Simulation summary

crystal & space group & method & result & lab value \\
\hline
Li4TiO4 & Cmcm & r2SCAN meta-GGA & electronic contribution to the dielectric constant 3.10; wavenumber of the softest optical phonon 111 cm⁻¹; highest zone-centre vibrational frequency including the LO shift 860 cm⁻¹; frequency of Li vibrating in phase with its periodic images 450 cm⁻¹ & - \\
triclinic Ge1 Li2 O4 Rb2 & P$\bar{1}$, No. 2 & HSE06 hybrid DFT & electronic contribution to the dielectric constant 2.65; min. optical phonon freq. (Γ point) 52 cm⁻¹; highest zone-centre vibrational frequency including the LO shift 800 cm⁻¹ & - \\
Dy3GaO6 & Cmc21 & r2SCAN meta-GGA & electronic contribution to the dielectric constant 3.88; min. optical phonon freq. (Γ point) 75 cm⁻¹; highest zone-centre vibrational frequency including the LO shift 687 cm⁻¹; average polar-mode frequency ⟨ω⟩ 241 cm⁻¹ & - \\
KSbS2 & C2/c & r2SCAN meta-GGA & electronic contribution to the dielectric constant 5.32 & - \\
tetragonal As1 Cl5 Cs2 & I4mm, No. 107 & r2SCAN meta-GGA & electronic contribution to the dielectric constant 2.90 & - \\
AuScO2 & R-3m & r2SCAN meta-GGA & electronic contribution to the dielectric constant 6.62; min. optical phonon freq. (Γ point) 113 cm⁻¹; highest zone-centre vibrational frequency including the LO shift 696 cm⁻¹ & - \\
AlVO4 & C2/m & r2SCAN meta-GGA & electronic contribution to the dielectric constant 4.71; min. optical phonon freq. (Γ point) 137 cm⁻¹; highest zone-centre vibrational frequency including the LO shift 1077 cm⁻¹; average polar-mode frequency ⟨ω⟩ 272 cm⁻¹ & - \\
tetragonal Ag2 Br4 Pb1 & P4/mmm, No. 123 & r2SCAN meta-GGA & electronic contribution to the dielectric constant 5.59; wavenumber of the softest optical phonon -8 cm⁻¹; highest zone-centre vibrational frequency including the LO shift 160 cm⁻¹ & - \\
hexagonal Be1 Li1 Sb1 & P6$_{3}$mc, No. 186 & r2SCAN meta-GGA & electronic contribution to the dielectric constant 11.72; min. optical phonon freq. (Γ point) 96 cm⁻¹; highest zone-centre vibrational frequency including the LO shift 460 cm⁻¹; frequency of the softest polar mode 221 cm⁻¹; static birefringence 0.19 & - \\
rhombohedral CsPbF$_{3}$ & - & HSE06 hybrid DFT & electronic contribution to the dielectric constant 2.62; wavenumber of the softest optical phonon 50 cm⁻¹; highest phonon frequency 401 cm⁻¹ & - \\
rhombohedral Ag3 Cl6 Y1 & R$\bar{3}$, No. 148 & r2SCAN meta-GGA & electronic contribution to the dielectric constant 3.52; wavenumber of the softest optical phonon 27 cm⁻¹; highest zone-centre vibrational frequency including the LO shift 281 cm⁻¹; frequency of Ag vibrating in phase with its periodic images 69 cm⁻¹ & - \\
monoclinic Ba5 Ge2 S19 Zr5 & P2$_{1}$, No. 4 & r2SCAN meta-GGA & electronic contribution to the dielectric constant 7.81 & - \\
orthorhombic Ba1 Ca1 O6 Ti2 & Pmc2$_{1}$, No. 26 & r2SCAN meta-GGA & electronic contribution to the dielectric constant 5.31; min. optical phonon freq. (Γ point) 49 cm⁻¹; highest zone-centre vibrational frequency including the LO shift 832 cm⁻¹; average polar-mode frequency ⟨ω⟩ 74 cm⁻¹ & - \\
Al2TeS4 & I4/m & r2SCAN meta-GGA & electronic contribution to the dielectric constant 6.50 & - \\
alpha′-Ga$_{2}$S$_{3}$ & Cc, No. 9 & r2SCAN meta-GGA & electronic contribution to the dielectric constant 5.47; min. optical phonon freq. (Γ point) 74 cm⁻¹; highest zone-centre vibrational frequency including the LO shift 432 cm⁻¹ & Ga2S3 (γ, F-43m): electronic permittivity = 5.8 (298 K, infrared reflectivity) \\
K2AuNbO4 & Amm2 & r2SCAN meta-GGA & electronic contribution to the dielectric constant 4.75; min. optical phonon freq. (Γ point) 87 cm⁻¹; highest zone-centre vibrational frequency including the LO shift 825 cm⁻¹; average polar-mode frequency ⟨ω⟩ 148 cm⁻¹ & - \\